{"formula": "hydroxylated α-cristobalite SiO2(101) (single silanols, 4.9 OH/nm²)", "case": "surface O atom (bonded to H and Si, and to Zn of the adsorbate; donating an H bond to O; level with the adsorbate-free surface's top heavy atom; one of 2 alike) beside intact adsorbed ZnCl2, surface concentration Γ = 0.61 nm⁻²", "xc": "r²SCAN+rVV10", "bonded O–H distance [Å]": 0.97, "bonded O–Si distance [Å]": 1.66, "oxygen–zinc bond distance to the adsorbate [Å]": 2.12, "H···acceptor distance of the hydrogen bond donated to O [Å]": 2.24}
{"formula": "Si0.5Ge0.5(100), with OH on each dimer's Si and H on its Ge, on alternate sides of the row", "case": "surface O atom (bonded to H and Si, and to Mo of the adsorbate; 0.1 Å below the adsorbate-free surface's top heavy atom) beside intact adsorbed MoO2Cl2, coverage 0.82 per nm²", "xc": "r²SCAN+rVV10", "remark": "one random arrangement of the alloy; at best metastable, as a reacted form is lower", "bonded O–H distance [Å]": 0.97, "bonded O–Si distance [Å]": 1.72, "oxygen–molybdenum bond distance to the adsorbate [Å]": 2.35}
{"formula": "amorphous HfO2 with a surface OH density of 6.7 nm⁻²", "case": "surface O atom (bonded to H and 2 Hf, and to Hf of the adsorbate; donating an H bond to O; 2.6 Å below the adsorbate-free surface's top heavy atom) beside intact adsorbed Hf(OMe)4, surface concentration Γ = 0.84 nm⁻²", "xc": "r²SCAN+rVV10", "remark": "one small patch, and a learned potential made the glass", "bonded O–H distance [Å]": 1.05, "shortest O–Hf bond length [Å]": 2.09, "maximum O–Hf bond length [Å]": 2.29, "oxygen–hafnium bond distance to the adsorbate [Å]": 2.32, "H···acceptor distance of the hydrogen bond donated to O [Å]": 1.40}
{"formula": "bare non-crystalline InGaZnO4", "case": "O atom (in HO2; bonded to H and O, and to Zn of the surface) of reacted H2O2 (split into HO2 (on Zn) and H (on O)), surface concentration Γ = 0.86 nm⁻²", "xc": "r²SCAN+rVV10", "remark": "one small patch, and a learned potential made the glass; other products may be lower", "bonded O–H distance [Å]": 0.97, "oxygen–oxygen bond length [Å]": 1.47, "O(adsorbate)-Zn(surface) bond distance [Å]": 2.15, "height above the topmost non-hydrogen atom of the adsorbate-free surface [Å]": 0.3}
{"formula": "gaseous acetylacetone (enol) (Hacac)", "case": "O atom (bonded to H and C; donating an H bond to O), isolated molecule", "xc": "r²SCAN+rVV10", "bonded O–H distance [Å]": 1.04, "bonded O–C distance [Å]": 1.31, "H···acceptor distance of the hydrogen bond donated to O [Å]": 1.49}
{"formula": "hydroxylated α-Al2O3(0001) (15.3 bridging OH/nm²)", "case": "surface O atom (bonded to H and 2 Al, and to Ga of the adsorbate; donating 2 H bonds to O; 0.1 Å above the adsorbate-free surface's top heavy atom) beside the adsorbed product of the step O-H* + GaMe3 → O-GaMe2* + CH4, surface concentration Γ = 0.73 nm⁻²", "xc": "r²SCAN+rVV10", "remark": "the product may have lower forms", "bonded O–H distance [Å]": 0.98, "shortest O–Al bond length [Å]": 1.87, "maximum O–Al bond length [Å]": 2.14, "oxygen–gallium bond distance to the adsorbate [Å]": 2.06, "shortest donated H-bond distance d(H···O) [Å]": 1.94}
{"formula": "Ru(0001) with one hcp-bound O atom per four top-layer Ru atoms (2×2 periodicity)", "case": "O atom (bonded to H and C, and to Ru of the surface; donating an H bond to O) of intact adsorbed EtOH, surface concentration Γ = 0.99 nm⁻²", "xc": "r²SCAN+rVV10", "bonded O–H distance [Å]": 0.97, "bonded O–C distance [Å]": 1.45, "O(adsorbate)-Ru(surface) bond distance [Å]": 2.21, "H···acceptor distance of the hydrogen bond donated to O [Å]": 2.20, "height above the topmost non-hydrogen atom of the adsorbate-free surface [Å]": 1.0}
{"formula": "bare Ir(111) slab", "case": "O atom (bonded to 2 H, and to Ir of the surface) of intact adsorbed H2O, surface concentration Γ = 0.98 nm⁻²", "xc": "r²SCAN+rVV10", "bonded O–H distance [Å]": 0.97, "O(adsorbate)-Ir(surface) bond distance [Å]": 2.26, "height above the topmost non-hydrogen atom of the adsorbate-free surface [Å]": 2.3}
{"formula": "OH- and H-passivated Si(100)-2×1 (one of each per dimer, OH lining one side of the row and H the other)", "case": "O atom (in CH2O2; bonded to H and C) of reacted HCOOH (inserted into a surface Si-Si bond), surface concentration Γ = 0.85 nm⁻²", "xc": "r²SCAN+rVV10", "remark": "other products may be lower", "bonded O–H distance [Å]": 0.97, "bonded O–C distance [Å]": 1.41, "height above the topmost non-hydrogen atom of the adsorbate-free surface [Å]": 0.2}
{"formula": "clean m-ZrO2(-111)", "case": "surface O atom (bonded to H and 2 Zr; 0.1 Å above the adsorbate-free surface's top heavy atom) beside reacted HCOOH (split into CHO2 (on Zr) and H (on O)), surface concentration Γ = 0.75 nm⁻²", "xc": "r²SCAN+rVV10", "remark": "other products may be lower", "bonded O–H distance [Å]": 0.97, "shortest O–Zr bond length [Å]": 2.18, "maximum O–Zr bond length [Å]": 2.22}
{"formula": "bare AlN(10-10)", "case": "O atom (bonded to H and C; donating an H bond to N) of intact adsorbed HCOOH, coverage 1.08 per nm²", "xc": "r²SCAN+rVV10", "remark": "at best metastable, as a reacted form is lower", "bonded O–H distance [Å]": 0.98, "bonded O–C distance [Å]": 1.40, "H···acceptor distance of the hydrogen bond donated to N [Å]": 2.11, "height above the topmost non-hydrogen atom of the adsorbate-free surface [Å]": 2.0}
{"formula": "MgO(111) after surface hydroxylation, with 13.1 OH/nm² in bridging positions", "case": "surface O atom (bonded to H and 3 Mg, and to Al of the adsorbate; donating an H bond to O; 0.3 Å above the adsorbate-free surface's top heavy atom) beside intact adsorbed AlMe3, surface concentration Γ = 1.09 nm⁻²", "xc": "r²SCAN+rVV10", "bonded O–H distance [Å]": 0.98, "shortest O–Mg bond length [Å]": 2.20, "maximum O–Mg bond length [Å]": 2.32, "oxygen–aluminum bond distance to the adsorbate [Å]": 1.90, "H···acceptor distance of the hydrogen bond donated to O [Å]": 1.97}
{"formula": "amorphous Ta2O5 with a surface OH density of 4.7 nm⁻²", "case": "surface O atom (bonded to H and Ta, and to Al of the adsorbate; 2.2 Å below the adsorbate-free surface's top heavy atom) beside the adsorbed product of the step O-H* + AlMe3 → O-AlMe2* + CH4, surface concentration Γ = 0.79 nm⁻²", "xc": "r²SCAN+rVV10", "remark": "one small patch, and a learned potential made the glass; the surface is metastable, as it has a lower form; the product may have lower forms", "bonded O–H distance [Å]": 0.96, "bonded O–Ta distance [Å]": 2.13, "oxygen–aluminum bond distance to the adsorbate [Å]": 1.88}
{"formula": "4H-SiC(0001), with one H on each top Si atom", "case": "O atom (in OH; bonded to H, and to Si of the surface; donating an H bond to O) of reacted O3 (split into OH (with H from the slab, on Si) and HO2 (with H from the slab, on Si)), coverage 1.02 per nm²", "xc": "r²SCAN+rVV10", "remark": "other products may be lower", "bonded O–H distance [Å]": 0.97, "O(adsorbate)-Si(surface) bond distance [Å]": 1.64, "H···acceptor distance of the hydrogen bond donated to O [Å]": 2.07, "height above the topmost non-hydrogen atom of the adsorbate-free surface [Å]": 1.6}
{"formula": "hydroxylated hexagonal La2O3(0001) with a surface OH concentration of 10.0 × 10¹⁴ cm⁻²", "case": "surface O atom (bonded to H and 2 La, and to Hf of the adsorbate; donating an H bond to O; 0.1 Å above the adsorbate-free surface's top heavy atom; one of 2 alike) beside the adsorbed product of the step O-H* + HfCl4 → O-HfCl3* + HCl, surface concentration Γ = 0.83 nm⁻²", "xc": "r²SCAN+rVV10", "remark": "one of several forms of this termination; the surface is metastable, as it has a lower form; the product may have lower forms", "bonded O–H distance [Å]": 0.97, "shortest O–La bond length [Å]": 2.53, "maximum O–La bond length [Å]": 2.95, "oxygen–hafnium bond distance to the adsorbate [Å]": 2.11, "H···acceptor distance of the hydrogen bond donated to O [Å]": 2.10}
{"formula": "β-Si3N4 (0001) facet functionalized with NH2 at 6.0/nm² and NH at 6.0/nm²", "case": "O atom (bonded to H and C; accepting an H bond from N, donating an H bond to O) of intact adsorbed hexafluoroacetylacetone (enol), surface concentration Γ = 0.67 nm⁻²", "xc": "r²SCAN+rVV10", "remark": "at best metastable, as a reacted form is lower", "bonded O–H distance [Å]": 1.04, "bonded O–C distance [Å]": 1.37, "H···acceptor distance of the hydrogen bond accepted from N [Å]": 2.26, "H···acceptor distance of the hydrogen bond donated to O [Å]": 1.47, "height above the topmost non-hydrogen atom of the adsorbate-free surface [Å]": 1.7}